formula, case, functional, remark, thermochemical threshold energy at 0 K [eV]
the gas-phase dissociative ionization e⁻ + Mg(OAc)2 → Mg(OAc)⁺ + OAc + 2 e⁻, -, CCSD(T)//ωB97X-D3(BJ), not checked against measurements, 12.40
gas-phase ion-pair formation e⁻ + AlMe2(CH2SiMe3) → AlMe2⁺ + CH2SiMe3⁻ + e⁻, -, CCSD(T)//ωB97X-D3(BJ), not checked against measurements, 8.88
gas-phase dissociative ionization e⁻ + SbMe2(OSiMe3) → SbMe(OSiMe3) + CH3⁺ + 2 e⁻, -, ωB97M-V//ωB97X-D3(BJ), not checked against measurements, 12.27
gas-phase dissociative ionization e⁻ + LaCl3(NHMe2) → LaCl3 + HNMe2⁺ + 2 e⁻, -, CCSD(T)//ωB97X-D3(BJ), not checked against measurements, 9.77
gas-phase dissociative ionization e⁻ + ScCl2(OtBu) → ScCl(OtBu) + Cl⁺ + 2 e⁻, -, r2SCAN-D4//ωB97X-D3(BJ), not checked against measurements, 18.33
gas-phase dissociative electron attachment e⁻ + Mg(OH)(acac) → Mg(acac) + OH⁻, acac: acetylacetonato, CCSD(T)//ωB97X-D3(BJ), not checked against measurements, 3.18
gas-phase dissociative electron attachment e⁻ + MnCp(CO)(CNMe) → Mn(CO)(CNMe) + Cp⁻, CNMe: methyl isocyanide, r2SCAN-D4//ωB97X-D3(BJ), not checked against measurements; a ground state's spin is unsure, 1.77
the gas-phase dissociative electron attachment e⁻ + S(NEt2)2 → S(NEt2) + NEt2⁻, -, r2SCAN-D4//ωB97X-D3(BJ), not checked against measurements, 1.07
gas-phase dissociative electron attachment e⁻ + Mn(OH)(acac) → Mn(acac) + OH⁻, acac: acetylacetonato, ωB97M-V//ωB97X-D3(BJ), not checked against measurements, 2.73
the gas-phase dissociative electron attachment e⁻ + Ni(OH)(dmap) → Ni(dmap)⁻ + OH, dmap: 1-dimethylamino-2-propoxo, PBE0-D3(BJ)//ωB97X-D3(BJ), not checked against measurements; a ground state's spin is unsure, 3.75
the gas-phase dissociative electron attachment e⁻ + MgCp(OSiMe3) → MgCp⁻ + OSiMe3, -, r2SCAN-D4//ωB97X-D3(BJ), not checked against measurements, 4.03
gas-phase dissociative ionization e⁻ + SiMe(NMe2)3 → SiMe(NMe2)2 + NMe2⁺ (rearranged) + 2 e⁻, -, PBE0-D3(BJ)//ωB97X-D3(BJ), not checked against measurements, 9.84